First-principles data

When USnTe₄ [Cmc2₁] is calculated with HSE06, the calculated minimum vertical gap between the valence and conduction bands is 1.21 eV. We ran r2SCAN+rVV10 on C8H18N4O4 [P21/c] and found that its number of 2p electrons per nitrogen atom in filled states is 2.6 and its N 2p-band center vs. VBM (occupied states) is -5.48 eV. We ran r2SCAN+rVV10 on FeN₂Se₂ [C2/m] and found that its interband part of Im ε(ω) at a photon energy of 0.5 eV is 8.0, its interband part of Im ε(ω) at a photon energy of 0.75 eV is 8.3, its interband part of Im ε(ω) at a photon energy of 1 eV is 13, its interband part of Im ε(ω) at a photon energy of 1.25 eV is 8.5, its interband part of Im ε(ω) at a photon energy of 1.5 eV is 9.7 and its interband part of Im ε(ω) at a photon energy of 2 eV is 7.4. When InGa₂CrSe₆ [C2/c] is calculated with r2SCAN, the mean atoms-in-molecules (AIM) basin volume for In is 16.7 Å^3, the mean atoms-in-molecules (AIM) basin volume for Ga is 14.7 Å^3, the mean atoms-in-molecules (AIM) basin volume for Cr is 11.3 Å^3 and the mean atoms-in-molecules (AIM) basin volume for Se is 30.1 Å^3. We ran r2SCAN on Mg₄In₅Ga [P-1] and found that its mean atoms-in-molecules (AIM) basin volume for Mg is 8.2 Å^3, its mean atoms-in-molecules (AIM) basin volume for In is 32.9 Å^3 and its mean atoms-in-molecules (AIM) basin volume for Ga is 28.5 Å^3. We ran r2SCAN shifted to the HSE06 gap on Ga₂MoO₄(SeO₃)₂ [Pnma] and found that its photon energy at which the direct absorption coefficient reaches 1 μm⁻¹ is 4.98 eV, its calculated E_onset − E_g is 0.03 eV, its photon energy at which the direct absorption coefficient reaches 10 μm⁻¹ is 5.42 eV, its α_direct at λ = 589 nm is 0.00 per μm and its theoretical maximum power conversion efficiency of a 0.5 μm thick solar cell from direct absorption is 0.0 %. When La5In2 [Ibam] is calculated with r2SCAN, the enthalpy of formation is -0.40 eV/atom. We ran r2SCAN on Ca2Cu4GeSb3 [P-4m2] and found that its Ca 3d partial density of states at the Fermi level per eV per Ca atom is 0.19, its Cu 3d partial density of states at the Fermi level per eV per Cu atom is 0.14, its Ge 4s partial density of states at the Fermi level per eV per Ge atom is 0.080, its Ge 4p partial density of states at the Fermi level per eV per Ge atom is 0.35, its Sb 5s partial density of states at the Fermi level per eV per Sb atom is 0.017 and its Sb 5p partial density of states at the Fermi level per eV per Sb atom is 0.43. We ran r2SCAN+U on FeMoO4 [P2/c] and found that its maximum integrated spin magnetization within an atomic sphere is 3.42 Bohr magnetons. When Sr₂AgF₆ [P-1] is calculated with r2SCAN, the average Bader charge of Ag is 1.27 e, the average Bader charge of Sr is 1.72 e and the average Bader charge of F is -0.79 e. We ran HSE06 on CsPrMo₂O₈ [Pccm] (remark: 4f levels left out) and found that its calculated minimum vertical gap between the valence and conduction bands is 5.09 eV. When Zr₂Au [I4/mmm] is calculated with r2SCAN, the ρλ along the worst axis is 21.6 ×10⁻¹⁶ Ω m². We ran HSE06 on TiVMo₂O₆ [R3] and found that its calculated bandgap energy is 1.82 eV. We ran r2SCAN+rVV10 on BaMgSnTe3 [P21/m] and found that its C44 is 11.1 GPa, its C55 is 9.1 GPa, its C66 is 30.6 GPa, its C15 is -6.7 GPa, its C25 is -4.4 GPa and its C35 is -7.9 GPa. We ran r2SCAN+rVV10 on C₁₄H₁₀O₅ [P-1] and found that its m*_h (28° off [01−1]) is 2.6 m_0, its m*_h (26° off [111]) is 11 m_0 and its effective hole mass along a direction tilted 27° from the normal to the b–c plane is 37 m_0. We ran r2SCAN on AgMnSe₂ [P-3m1] and found that its ρλ along the worst axis is 39.6 ×10⁻¹⁶ Ω m² and its current spin polarization is 100 %.